Simulation summary

formula; symmetry; system; method; remark; result
zircon-type hafnium silicate; -; Mn_i; DD-RSH-CAM; -; "distance from the Mn atom to its nearest neighbour, O (charge +4) 1.83 Å; distance from the Mn atom to its nearest neighbour, O (charge +3) 1.83 Å; distance from the Mn atom to its nearest neighbour, O (charge +2) 1.96 Å; distance from the Mn atom to its nearest neighbour, O (charge +1) 2.00 Å; distance from the Mn atom to its nearest neighbour, O (charge 0) 2.03 Å; distance from the Mn atom to its nearest neighbour, O (charge -1) 2.05 Å"
ordered Hf0.5Zr0.5O2; Cmmm, no. 65; Mn_Hf; HSE; this charge state isn't settled; "distance from the Mn atom to its nearest neighbour, O (charge +1) 1.86 Å; displacement of the Mn atom from the lattice site (charge +1) 0.11 Å; distance from the Mn atom to its nearest neighbour, O (charge 0) 1.95 Å; displacement of the Mn atom from the lattice site (charge 0) 0.00 Å; distance from the Mn atom to its nearest neighbour, O (charge -1) 2.00 Å; displacement of the Mn atom from the lattice site (charge -1) 0.00 Å"